First-principles data

formula & symmetry & system & functional & remark & result \\
\hline
diamond (C) & - & substitutional fluorine (F_C), in the q = +1 charge state & GGA-PBEsol & from a small supercell, whose images affect the defect strongly & distance from F to C (the nearest C) 1.54 Å; stretching force constant between F and C (the nearest C) -3.0 eV/Å²; distance from F to C (the 2nd to 4th nearest C) 1.89 Å; stretching force constant between F and C (the 2nd to 4th nearest C) 0.8 eV/Å² \\
Al₃Sc & No. 221 & freestanding 0.46-nm-diameter nanowire oriented along the [100] direction, 4-atom Al₃Sc repeat unit & RPBE on rescaled r2SCAN geometries & - & largest atomic magnetic moment 0.32 μB; lowest atomic magnetic moment (negative if opposed to the largest) 0.00 μB; net sum of the atomic magnetic moments (per 4-atom cell) 0.45 μB \\